First-principles data

formula & space group & case & method & remark & result \\
\hline
WSeTe & P$\bar{6}$m2, #187 & - & DFT (LDA) & - & formation energy per atom -0.34 eV atom⁻¹ \\
Hf5MoC4 & P-3m1 & at 8 GPa & vdW-DF-cx & - & computed E$_g$ 0.00 eV \\
ZrCd$_2$ & Fd$\bar{3}$m, #227 & - & DFT-PBEsol & - & lowest zone-centre optic mode frequency (negative when imaginary) 10.55 cm^-1 \\
C15 NbCr2 & Fd-3m & +3% biaxial strain in the (001) plane & DFT-PBEsol & - & electronic density of states near the Fermi level (within about 0.2 eV) 1.049 states/eV per atom; strain energy 15.67 meV per atom; mean biaxial stress (tension positive) 6.136 GPa \\
Mg$_2$Zn$_2$SeTe$_3$ & Pmm2, #25 & +1.8% shear deformation between [001] and [010] & DFT-PBE & - & lowest zone-centre optic mode frequency (negative when imaginary) 47.77 cm^-1 \\
AuAlO$_2$ & P3m1, #156 & - & PBE+U+D3(BJ) & doubtful & electronic density of states near the Fermi level (within about 0.2 eV) 0.492 states/eV per atom \\
Li4SnSiP4 & Amm2 & - & DFT-PBE & - & cell volume per atom 18.7 A^3/atom \\
BaNi$_2$AsSb & I4mm, #107 & - & DFT-PBE & - & electronic density of states near the Fermi level (within about 0.2 eV) 0.701 states/eV per atom \\